Task: estimate the r2SCAN+rVV10 result for orthorhombic LaLuBiO2 in Imma, no. 74.
Answer: ratio of the highest to the middle plasma frequency 1.1

Q: What does r2SCAN+rVV10 give for orthorhombic AgZrTe5 in Cmcm, no. 63?
A: The ratio of the highest to the middle plasma frequency is 1.8.

Task: estimate the r2SCAN+rVV10 result for AuTe2Br in Cmcm.
Answer: ratio of the highest to the middle plasma frequency 1.4

Task: estimate the r2SCAN+rVV10 result for NbWO2F6 in Cm.
Answer: ratio of the highest to the middle plasma frequency 15.3

Task: estimate the PBEsol result for monoclinic Ba2Ge3Te in P21/m, no. 11.
Answer: ratio of the highest to the middle plasma frequency 8.8